Simulation summary

When a (1 0 0)-oriented surface of Nb$_{2}$WTiO$_{8}$ [Cmmm] (6.8 Å slab) is calculated with r²SCAN+D3(BJ)-ATM, the near-Fermi-level density of states (DOS, window half-width ≈ 0.2 eV) is 0.435 states/eV per atom.
We ran DFT (PBEsol) on a (1 0 0)-oriented surface of ScRhCuSi$_{2}$ [I-4m2] (3.8 Å slab) and found that its near-Fermi-level density of states (DOS, window half-width ≈ 0.2 eV) is 0.651 states/eV per atom.